Computed values

According to HSE, rhombohedral TaMo2N3 (space group R32, #155) (remark: doubtful: it includes the strain energy of another functional's geometry) has a heat of formation of -0.6 eV atom⁻¹.